At the HSE level, Tc on Al's site in wurtzite AlN (P63mc) (charge -2, spin 2, about Cs symmetry, nucleus: Al with 4 N at 1.81 to 1.92 Å, 3.27 Å from the atom with the most spin, mean of 2 alike) shows a ²⁷Al quadrupolar coupling constant of -6.95 MHz, a η_EFG of 0.28, a spin density integrated over the atom's Voronoi cell of 0.021 electrons, a s contribution to the site's PAW-sphere spin magnetisation of 0.001 electrons, an atomic p spin population ρ_p (PAW sphere) of 0.002 electrons and a d-orbital spin population in the atom's PAW sphere of 0.004 electrons.

According to DD-PBE0 on HSE06 geometries, a germanium–chlorine defect pair (Ge_Al–Cl_O) in alpha-Al2O3 (R-3c) (charge +1, spin 1/2, about C1 symmetry, nucleus: Al with 5 O at 1.77 to 2.02 Å and 1 Cl at 2.12 Å, 4.07 Å from the atom with the most spin) (remark: this charge is never the stable one) has a ²⁷Al quadrupolar coupling constant of -5.37 MHz and a spin density integrated over the atom's Voronoi cell of 0.004 electrons.